Calculated properties

| crystal | space group | method | result |
|---|---|---|---|
| tetragonal Al1 Cr4 Si1 | P4/mmm | DFT-r2SCAN | electron occupation of the 3d subshell per chromium atom 5.2; mean energy of the filled chromium 3d states measured from the Fermi level -2.73 eV; electron occupation of the 3p subshell per aluminum atom 2.3; mean energy of the filled aluminum 3p states measured from the Fermi level -3.93 eV; electron occupation of the 3p subshell per silicon atom 2.8; mean energy of the filled silicon 3p states measured from the Fermi level -4.87 eV |
| ZrPt9In2 | P4/mmm | DFT-r2SCAN | electron occupation of the 5p subshell per indium atom 2.1; mean energy of the filled indium 5p states measured from the Fermi level -4.72 eV |
| tetragonal Ca2 Mn1 Pd9 | P4/mmm | DFT-r2SCAN | electron occupation of the 3d subshell per manganese atom 5.4; mean energy of the filled manganese 3d states measured from the Fermi level -2.97 eV; electron occupation of the 4d subshell per palladium atom 9.5; mean energy of the filled palladium 4d states measured from the Fermi level -2.39 eV |
| trigonal Al8 Ca3 Sc1 | P3m1 | DFT-r2SCAN | electron occupation of the 3d subshell per scandium atom 1.8; mean energy of the filled scandium 3d states measured from the Fermi level -1.35 eV; electron occupation of the 3p subshell per aluminum atom 2.5; mean energy of the filled aluminum 3p states measured from the Fermi level -2.98 eV |
| triclinic Ga2 Hg1 Se3 Te1 | P1 | r²SCAN+rVV10 | electron occupation of the 5d subshell per mercury atom 10; occupied Hg 5d band center relative to the valence band maximum -6.58 eV; electron occupation of the 4s subshell per gallium atom 1.1; occupied Ga 4s band center relative to the valence band maximum -7.09 eV; electron occupation of the 4p subshell per gallium atom 1.8; electron occupation of the 5s subshell per tellurium atom 1.7 |
| trigonal Ga3 O2 Sc9 | P3̄m1 | DFT-r2SCAN | electron occupation of the 3d subshell per scandium atom 1.8; mean energy of the filled scandium 3d states measured from the Fermi level -1.74 eV; electron occupation of the 4s subshell per gallium atom 1.2; mean energy of the filled gallium 4s states measured from the Fermi level -6.67 eV; electron occupation of the 4p subshell per gallium atom 2.9; mean energy of the filled gallium 4p states measured from the Fermi level -2.16 eV |
| cubic trizirconium tetranitride | - | DFT-r2SCAN | electron occupation of the 4d subshell per zirconium atom 2.1; occupied Zr 4d band center relative to the valence band maximum -3.53 eV; electron occupation of the 2p subshell per nitrogen atom 4.1; occupied N 2p band center relative to the valence band maximum -3.05 eV |
| tetragonal Al1 Ca2 Pd4 Sn3 | P4̄m2 | DFT-r2SCAN | electron occupation of the 4d subshell per palladium atom 9.4; mean energy of the filled palladium 4d states measured from the Fermi level -3.43 eV; electron occupation of the 3p subshell per aluminum atom 2.3; mean energy of the filled aluminum 3p states measured from the Fermi level -2.95 eV; electron occupation of the 5s subshell per tin atom 1.5; mean energy of the filled tin 5s states measured from the Fermi level -7.71 eV |
| rhombohedral La4 Mg2 Y1 | R3̄m | DFT-r2SCAN | electron occupation of the 5d subshell per lanthanum atom 2.5; mean energy of the filled lanthanum 5d states measured from the Fermi level -0.93 eV; electron occupation of the 4f subshell per lanthanum atom 0.1; mean energy of the filled lanthanum 4f states measured from the Fermi level -0.56 eV; electron occupation of the 4d subshell per yttrium atom 2.0; mean energy of the filled yttrium 4d states measured from the Fermi level -0.91 eV |
| CaGa2Bi | P4/mmm | DFT-r2SCAN | electron occupation of the 4s subshell per gallium atom 1.6; mean energy of the filled gallium 4s states measured from the Fermi level -5.38 eV; electron occupation of the 4p subshell per gallium atom 2.0; mean energy of the filled gallium 4p states measured from the Fermi level -2.92 eV; electron occupation of the 6s subshell per bismuth atom 1.7; mean energy of the filled bismuth 6s states measured from the Fermi level -10.95 eV |
| orthorhombic Ag1 Ca1 Mg4 | Pmma | DFT-r2SCAN | electron occupation of the 4d subshell per silver atom 9.9; mean energy of the filled silver 4d states measured from the Fermi level -5.54 eV |
| monoclinic Cl8 Fe2 Pd1 Tl1 | C2/m | r²SCAN+U+rVV10 | electron occupation of the 6s subshell per thallium atom 2.0; occupied Tl 6s band center relative to the valence band maximum -4.27 eV; electron occupation of the 6p subshell per thallium atom 0.7; electron occupation of the 3d subshell per iron atom 5.9; occupied Fe 3d band center relative to the valence band maximum -6.64 eV; electron occupation of the 4d subshell per palladium atom 9.0 |
| monoclinic Ga1 Li3 O6 Rh2 | C2/m | DFT-r2SCAN | electron occupation of the 2p subshell per oxygen atom 5.0; occupied O 2p band center relative to the valence band maximum -4.22 eV |
| Tl(H2)(SH) | Pmc21 | r²SCAN+rVV10 | electron occupation of the 6s subshell per thallium atom 1.9; occupied Tl 6s band center relative to the valence band maximum -4.10 eV; electron occupation of the 6p subshell per thallium atom 0.9; electron occupation of the 1s subshell per hydrogen atom 0.8; occupied H 1s band center relative to the valence band maximum -6.14 eV; electron occupation of the 3p subshell per sulfur atom 4.6 |
| La2Cu3Zn2 | C2/m | DFT-r2SCAN | electron occupation of the 5d subshell per lanthanum atom 2.5; mean energy of the filled lanthanum 5d states measured from the Fermi level -2.03 eV; electron occupation of the 4f subshell per lanthanum atom 0.2; mean energy of the filled lanthanum 4f states measured from the Fermi level -1.64 eV; electron occupation of the 3d subshell per copper atom 9.7; mean energy of the filled copper 3d states measured from the Fermi level -3.26 eV |
| CaMgAgIn | F-43m | DFT-r2SCAN | electron occupation of the 4d subshell per silver atom 9.9; mean energy of the filled silver 4d states measured from the Fermi level -4.82 eV; electron occupation of the 5s subshell per indium atom 1.6; mean energy of the filled indium 5s states measured from the Fermi level -5.43 eV; electron occupation of the 5p subshell per indium atom 3.4; mean energy of the filled indium 5p states measured from the Fermi level -1.75 eV |
| orthorhombic La1 Ni1 Ru1 | Imma | DFT-r2SCAN | electron occupation of the 5d subshell per lanthanum atom 2.4; mean energy of the filled lanthanum 5d states measured from the Fermi level -2.58 eV; electron occupation of the 4f subshell per lanthanum atom 0.3; mean energy of the filled lanthanum 4f states measured from the Fermi level -1.69 eV; electron occupation of the 3d subshell per nickel atom 8.8; mean energy of the filled nickel 3d states measured from the Fermi level -1.73 eV |
| monoclinic Au4 Ba3 Ga2 | C2/m | DFT-r2SCAN | electron occupation of the 4p subshell per gallium atom 2.7; mean energy of the filled gallium 4p states measured from the Fermi level -2.23 eV |
| Ac2SiCl2 | P-3m1 | r²SCAN+rVV10 | electron occupation of the 3p subshell per chlorine atom 5.3; occupied Cl 3p band center relative to the valence band maximum -4.95 eV |
| orthorhombic As3 Cr3 Rb2 | Amm2 | DFT-r2SCAN | electron occupation of the 4p subshell per arsenic atom 4.0; mean energy of the filled arsenic 4p states measured from the Fermi level -2.58 eV |
| RbTiIBr4 | C2/m | r²SCAN+rVV10 | electron occupation of the 4p subshell per rubidium atom 6.0; occupied Rb 4p band center relative to the valence band maximum -9.77 eV; electron occupation of the 3d subshell per titanium atom 2.5; occupied Ti 3d band center relative to the valence band maximum -2.58 eV; electron occupation of the 5p subshell per iodine atom 5.4; occupied I 5p band center relative to the valence band maximum -0.84 eV |
| SrLa2Mg9 | R-3m | DFT-r2SCAN | electron occupation of the 5d subshell per lanthanum atom 2.8; mean energy of the filled lanthanum 5d states measured from the Fermi level -1.07 eV; electron occupation of the 4f subshell per lanthanum atom 0.1; mean energy of the filled lanthanum 4f states measured from the Fermi level -0.61 eV |
| trigonal O6 Sb1 Sc1 Ti1 | P3̄1c | DFT-r2SCAN | electron occupation of the 5p subshell per antimony atom 1.0; occupied Sb 5p band center relative to the valence band maximum -4.47 eV; electron occupation of the 2p subshell per oxygen atom 5.0; occupied O 2p band center relative to the valence band maximum -2.18 eV |
| tetragonal Ca1 Ga2 Rh2 | I4/mmm | DFT-r2SCAN | electron occupation of the 4d subshell per rhodium atom 8.5; mean energy of the filled rhodium 4d states measured from the Fermi level -2.42 eV; electron occupation of the 4s subshell per gallium atom 1.2; mean energy of the filled gallium 4s states measured from the Fermi level -6.91 eV; electron occupation of the 4p subshell per gallium atom 2.3; mean energy of the filled gallium 4p states measured from the Fermi level -2.93 eV |